Simulation summary

r²SCAN+rVV10 predicts that the monoclinic Sr2SnS3 (001) surface (C2/c, no. 15) (4.0 Å film) has a surface energy of 0.71 J/m².
HSE06 predicts that the tetragonal FeAu4 (001) surface (I4/mmm, no. 139) (9.9 Å film) (remark: doubtful: it includes the strain energy of another functional's geometry) has a surface energy of 0.86 J/m².
MACE-MPA-0 (machine-learned potential) gives the (11-20) surface of HfTi3C2N2 (R3m) (7.7 Å film) a surface energy of 2.91 J/m².
AM05 gives the (001) surface of LaNiCu2 (P-1) (6.0 Å film) (remark: doubtful: it includes the strain energy of another functional's geometry) a surface energy of 1.58 J/m².